## Cu2PtC6N8H6 [P-3m1], neutral hydrogen vacancy (VH), 69-atom cell, from the pure elements
HSE06+D3(BJ) results
remark: doubtful: it includes the strain energy of another functional's geometry
ΔE_f: 2.14 eV

## NbPd14Al [P4/mmm], neutral Pd vacancy (site 2 of 5), 32-atom cell, from the pure elements
HSE06 results
remark: doubtful: it includes the strain energy of another functional's geometry
ΔE_f: 1.38 eV

## Ag7Cu [P4/mmm], neutral silver vacancy (VAg) (site 2 of 4), 32-atom cell, Cu-rich
MACE-MPA-0 (machine-learned potential) results
ΔE_f: 0.76 eV

## Co2AgAl4 [R-3m], neutral silver-on-cobalt antisite (AgCo), 28-atom cell, from the pure elements
PET-OMat-S (machine-learned potential) results
ΔE_f: 0.98 eV

## SiP (silicon monophosphide) [P-3m1], neutral silicon vacancy (VSi), 36-atom cell, P-rich
LDA results
remark: doubtful: it includes the strain energy of another functional's geometry
ΔE_f: 2.10 eV

## Ba2CaRuO6 [I4/m], neutral barium vacancy (VBa), 30-atom cell, from the pure elements
HSE06 results
remark: not the ground state; doubtful: it includes the strain energy of another functional's geometry
ΔE_f: 8.47 eV

## LaYPd5Ga2 [P4/mmm], neutral Pd interstitial, 36-atom cell, from the pure elements
GGA-PBEsol results
ΔE_f: 0.78 eV

## Cd2STe [R3m], neutral copper interstitial (Cu_i), 48-atom cell, from the pure elements
LDA results
remark: doubtful: it includes the strain energy of another functional's geometry
ΔE_f: 1.46 eV

## Nb2Rh9Zn [P4/mmm], neutral rhodium vacancy (VRh) (site 1 of 4), 48-atom cell, from the pure elements
N12 results
remark: doubtful: it includes the strain energy of another functional's geometry
ΔE_f: 2.33 eV

## Cu2HgSnSe2Te2 [Fmm2], neutral selenium-on-tellurium antisite (SeTe), 32-atom cell, from the pure elements
BEEF-vdW results
remark: doubtful: it includes the strain energy of another functional's geometry
ΔE_f: -0.47 eV

## V6WGe [Pm-3], neutral Ge-on-V antisite, 32-atom cell, from the pure elements
HSE06 results
remark: doubtful: it includes the strain energy of another functional's geometry
ΔE_f: 0.43 eV

## Sr4CaTe5 [I4/mmm], neutral strontium vacancy (VSr) (site 2 of 2), 30-atom cell, from the pure elements
HSE06 results
remark: doubtful: it includes the strain energy of another functional's geometry
ΔE_f: 6.44 eV

## InGa2AlAs4 [C2/m], neutral arsenic-on-gallium antisite (AsGa), 32-atom cell, from the pure elements
WC results
remark: doubtful: it includes the strain energy of another functional's geometry
ΔE_f: 0.59 eV

## Ta7Mo [P2/m], neutral Ta-on-Mo antisite, 32-atom cell, Ta-rich
GGA-PBEsol results
ΔE_f: -0.02 eV

## NpSi3 [P4/mmm], neutral silicon vacancy (VSi) (site 1 of 2), 32-atom cell, Si-rich
LDA results
remark: doubtful: it includes the strain energy of another functional's geometry
ΔE_f: 2.08 eV

## Sc2ZrNiCu2Al3 [Amm2], neutral carbon interstitial (C_i), 36-atom cell, from the pure elements
LDA results
remark: doubtful: it includes the strain energy of another functional's geometry
ΔE_f: 0.02 eV